First-principles data

When W at the Al position in 2H-aluminium nitride (net spin 2 μB at charge +1 and 3 μB at charge 0) is calculated with HISS (remark: the spin is unsure), the mass-weighted displacement ΔQ between charge states +1 and 0 is 4.07 amu^½ Å and the largest single-atom relaxation between charge states +1 and 0 is 0.28 Å.

We ran rev-vdW-DF2 on r²SCAN+rVV10 geometries on one O2 molecule on free-standing monolayer h-BN with a triangular nine-atom hole (six B and three N) whose 9 rim atoms each carry one H (remark: r2SCAN+rVV10 missed its lab check on the few such cases measured) and found that its physisorption energy (negative if bound) is -0.127 eV.

We ran one-shot HSE06 on r²SCAN+rVV10 orbitals and geometries on a Pca2_1 ZrO2 (001) slab in vacuum (6 cation layers) (polar axis c, 1×2 cell, with 2 × (OH⁻ added on the positive face and H⁺ added on the negative face), doped with 2 Y for Zr and 1 O vacancy per 53 Å² cell, dopants in the outermost cation layer at the polarization's negative face) (remark: not checked against measurements; includes a lasting rearrangement of the host) and found that its dopant solution energy (bixbyite Y2O3 consumed, monoclinic ZrO2 formed) is -0.316 eV per Y.

We ran r²SCAN on an O atom (bonded to 1 Ga and 2 Zn; 2.83 Å from the defect) at interstitial H (charge +1; as a hydroxyl; nearest metals Zn at 2.5 Å, Ga at 2.5 Å, Zn at 2.5 Å, Zn at 2.6 Å and Zn at 2.7 Å) in amorphous Ga-Zn oxide (Ga:Zn = 1:5) (remark: such values missed their lab check; a learned potential made the glass) and found that its C_Q(¹⁷O) is 4.14 MHz and its quadrupolar asymmetry parameter ηQ is 0.55.

We ran r²SCAN on C on O's site next to Ga on Hf's site in HfZrO4 (Pc) (polar orthorhombic phase, Hf and Zr in alternate (001) planes, charge +3, at a 3-fold site of O, C1 symmetry) (remark: the structure may be metastable in r2SCAN) and found that its average distance between the defect C atom and 3 neighboring O atoms is 1.423 Å and its net integrated spin magnetization is 0 μB.

When a defect pair of Li at the Ga position and a vacancy on the N sublattice in wurtzite gallium mononitride (P63mc, hexagonal) (charge 0, spin 1/2, about Cs symmetry, nucleus: Ga with 4 N at 1.94 to 1.97 Å, 3.08 Å from the atom with the most spin, mean of 2 alike) is calculated with DD-PBE0 on HSE06 geometries (remark: this charge is never the stable one), the e²qQ/h for ⁶⁹Ga is 7.94 MHz and the spin-up minus spin-down electron count in the atom's Voronoi cell is 0.004 electrons.

When an O vacancy near the interface of SiO2 on a Si0.5Ge0.5(001) layer strained to the Si lattice (5.7 Å into the amorphous SiO2 from interface 1, total charge +1, reaction: Si-H-Si → Si-Si + H on a nearby anion) is calculated with r²SCAN (remark: one path at one site in one model; the products have a lower arrangement; not checked against measurements), the ETS − EFS is 1.43 eV and the total-energy change from initial to final state is 1.04 eV.

When the etch step Cl2(g) → 2 Cl (together on the site's own Si), with the surface's Ge-Si (the named bond) and Si-Cl parted, and Ge-Cl formed (the first reaction of Cl2 near the Si-Ge back bond of (*Ge)(*Si)SiCl2; once the site has reacted with 1 Cl2) on Si0.5Ge0.5(100)-(2×1) surface, each dimer atom capped by one Cl (1.22 nm² cell) is calculated with HSE06-D3(BJ)//r²SCAN+rVV10 with a ωB97M-V cluster correction (remark: r2SCAN+rVV10 missed its lab check on barriers; a higher saddle may lie on the way; another bond may react more easily; includes the strain of a crowded layer; one random arrangement of the alloy), the forward activation barrier starting from the adsorbed reactant is 1.18 eV, the saddle-point energy relative to the separated reactants is 0.97 eV, the Eb,rev is 3.30 eV and the overall activation energy, taken as the largest climb from any state to a later one is 1.18 eV.

When the etch step (*O)3Si(NH2) + HF(g) + HF(g) → (*O)2SiF(NH2) + *OH + HF(g) (HF breaking the Si-O back bond, with a second HF as the proton's relay) on α-cristobalite SiO2(101) with a surface NH2 density of 4.9 nm⁻² (1.63 nm² cell) is calculated with RPBE//r²SCAN+rVV10 (remark: r2SCAN+rVV10 missed its lab check on barriers; a higher saddle may lie on the way; the surface is metastable, as it has a lower form), the E(TS) − E(adsorbed reactants) is 1.76 eV, the saddle-point energy relative to the separated-reactant asymptote is 0.89 eV and the ΔE‡_rev (adsorbed products → TS) is 0.17 eV.

When the SiH3–H bond-breaking step SiH4* → SiH3* + H* on Si-terminated TaSi2(10-12) with 7.9 CH3 nm⁻² preadsorbed (1.53 nm² cell) is calculated with r²SCAN+rVV10//rev-vdW-DF2 (remark: the same calculation in rev-vdW-DF2 missed its lab check on clean surfaces' barriers; the layer has a lower arrangement that the search missed; the surface itself rearranges; the layer rearranges into a higher form than its reference, and a lower one may exist; any barrier to entering the layer is left out), the TS energy vs. gas-phase reactant is -0.82 eV.

We ran HSE on a defect pair of a substitutional Au dopant and a substitutional Ga dopant in diamond cubic elemental silicon (net spin 1 μB at charge -1 and 0 μB at charge -2) and found that its E(-1/-2) - E_VBM is 1.10 eV and its E_CBM - E(-1/-2) is 0.03 eV.

We ran HSE06 on r²SCAN geometries on an O atom (bonded to 2 In and 2 Zn; 3.41 Å from the defect) at interstitial H (charge -1; as a hydroxyl; nearest metals In at 2.5 Å, In at 2.5 Å, In at 2.7 Å, Zn at 2.8 Å and In at 2.9 Å) in amorphous InZnO_x (In/Zn = 1/1) (remark: such values missed their lab check; a learned potential made the glass; it may ionize in a larger cell; metals trap two of the electrons, and in HSE06 such forms are almost never as stable as charge +1) and found that its C_Q(¹⁷O) is 4.64 MHz.

We ran GGA-PBEsol on the band of the O-H stretch of weakly hydrogen-bonded OH bonded to two Al and Hf (2 modes per cell) at the reacting site before the step O-H* + (O)2HfCl2* → (O)3HfCl* + HCl (earlier: HfCl4 binds at O-H and loses Cl as HCl, then the grafted group loses Cl as HCl to another O-H) on hydroxylated α-Al2O3(0001) slab bearing 15.3 bridging OH per square nanometer of surface (1.4 nm² cell) (remark: not checked against measurements) and found that its IIR per cell (E ⊥ surface) is 51 km/mol.

When an O atom (bonded to 3 Ga; 3.63 Å from the defect) at an O vacancy (charge +2; the missing O was bonded to 3 Ga; nearest metals Ga at 2.1 Å, Ga at 2.1 Å, Ga at 2.2 Å, Ga at 3.1 Å and Ga at 3.1 Å) in amorphous form of Ga2O3 is calculated with LAK on r²SCAN geometries (remark: such values missed their lab check; a learned potential made the glass), the C_Q(¹⁷O) is 4.73 MHz.

We ran LAK on r²SCAN geometries on an O atom (bonded to 1 In, 2 Ga and 1 Zn at 1.84 to 2.34 Å) in amorphous InGaZnO_x (In/Ga/Zn molar ratio 1/4/1) (defect-free, quenched sample 5) (remark: such values missed their lab check; a learned potential made the glass) and found that its C_Q(¹⁷O) is -2.40 MHz.

When layered hexagonal (held flat) GaN with Be on 8.33% of the cation sites and Zr on 8.33% of the cation sites (stress-free, one quasi-random Ga40Be4Zr4N48 cell) is calculated with r²SCAN+rVV10 (remark: not checked against measurements), the a-axis lattice constant is 3.298 Å and the lattice constant c is 4.762 Å.

When the recoil ejection of H2O from the surface of rearranged form of amorphous HfO2 with F, then modified (added HF: 1.7 per nm²) (kick along the outward normal to the group H2O as a whole, which has 1 O-Hf bond to the surface and whose O lies 0.58 Å below the highest atom, 1.19 nm² cell at 0 K, one trajectory after a recoil of 1.717 eV) is calculated with r²SCAN molecular dynamics (remark: may be off, as the trajectory didn't conserve energy well; a learned potential made the glass), the max. displacement in the slab as the H2O group gets clear is 0.45 Å.

We ran HSE on a defect pair of B at the Si position and a C antisite on the Si site in 3C-carborundum (in its lowest form at each charge) (remark: the pair may not be bound; not checked against measurements) and found that its defect level E(0/-1) − Ev, hydrostatic strain with ΔV/V₀ = -1.5% is 0.856 eV, its defect level E(0/-1) − Ev, hydrostatic strain with ΔV/V₀ = +1.5% is 0.964 eV, its (0/-1) transition level above the valence band maximum under -2% biaxial (001) in-plane strain, for the lowest-energy orientation is 0.777 eV, its (0/-1) transition level above the valence band maximum under +2% biaxial (001) in-plane strain, for the lowest-energy orientation is 0.948 eV, its CTL (0/-1) from the valence band edge at -1% strain, [110] uniaxial loading, most favourable orientation is 0.851 eV and its CTL (0/-1) from the valence band edge at +1% strain, [110] uniaxial loading, most favourable orientation is 0.965 eV.

When Sc on C's site in C (Fd-3m) (net spin 0 μB at charge +1 and 1 μB at charge 0) is calculated with DD-r²SCAN (remark: the spin is unsure; may be a broken-symmetry spin state), the E(+1/0) - E_VBM is 0.98 eV and the donor ionization energy (+1/0) is 4.61 eV.

We ran optB86b-vdW on r²SCAN geometries on a substitutional Y dopant in elemental ruthenium (P63/mmc, hexagonal) (remark: not checked against measurements) and found that its Y defect formation energy (reference: elemental bulk Y) is 1.20 eV.

When the gas-phase oxygen transfer Rh(hfac)(CO)2 + N2O → RhO(hfac)(CO)2 + N2 (hfac: hexafluoroacetylacetonate) is calculated with transition-state theory with Eckart tunneling on PBE0-D3(BJ)//ωB97X-D3(BJ) (remark: the same calculation in ωB97M-V missed its lab check on rates; needs a change of spin, so may be far slower; a path in another spin may be far faster; a far lower saddle may exist), the log10(k∞/cm³ molecule⁻¹ s⁻¹) at 100 °C on the triplet surface is -45.7, the log10(k∞/cm³ molecule⁻¹ s⁻¹) at 200 °C on the triplet surface is -38.7, the log10(k∞/cm³ molecule⁻¹ s⁻¹) at 300 °C on the triplet surface is -34.2 and the log10(k∞/cm³ molecule⁻¹ s⁻¹) at 400 °C on the triplet surface is -30.9.

When F_i in a-In-Ga-Zn-O (In:Ga:Zn = 3:2:1) (at a site where it rests at charge -1 as a fluoride ion, with F bonded to Zn at 2.06 Å, Zn at 2.16 Å, In at 2.58 Å, Fermi level at the conduction band minimum, against ½F2) is calculated with HSE (remark: a learned potential made the glass; not checked against measurements; one site in one model; includes a lasting rearrangement of the glass), the E^f (q = -1) is -3.34 eV.

When a surface W atom (bonded to 10 W, and to Cl and Hf of the adsorbate; 1.1 Å below the adsorbate-free surface's top heavy atom) beside the adsorbed product of the step HfCl4 → HfCl3* + Cl* on W(110), with half a layer of O in threefold hollows (2×1) (coverage 0.88 per nm²) is calculated with r²SCAN ΔSCF on r²SCAN+rVV10 geometries (remark: its lab check passed, but had no case like this; the product may have lower forms), the EB(W 4f7/2) (EF = 0, calibrated to one experimental line) is 31.26 eV, the W 4f7/2 BE shift from the substrate signal is -0.13 eV, the W 4f7/2 BE shift from the substrate line (initial-state part only) is 0.04 eV and the final-state contribution to the W 4f7/2 core-level shift relative to the substrate peak is -0.17 eV.

We ran PBE0-D3(BJ)//ωB97X-D3(BJ) on the insertion reaction RhH(CO)4 + SiHCl → Rh(SiH2Cl)(CO)4 in the gas phase (remark: the same calculation in ωB97M-V missed its lab check on activation energies) and found that its enthalpy of the singlet transition state relative to the separated reactants at 298 K is -41.2 kJ mol⁻¹.